Computed values

## PIO4 (I-4), element: P
r²SCAN-L results
change of ³¹P's mean shielding with volume: -0.19 ppm per %
maximum ³¹P shielding span: 55 ppm